Simulation summary

L10 VIr (space group P4/mmm)
functional: WC+SOC
N(E) within ~0.2 eV of EF: 1.119 states/eV per atom
Fermi velocity averaged over the Fermi surface: 4.226 10⁵ m/s

Ir3AgCu4 (space group Cm)
functional: r2SCAN
formation enthalpy: 0.2 eV atom⁻¹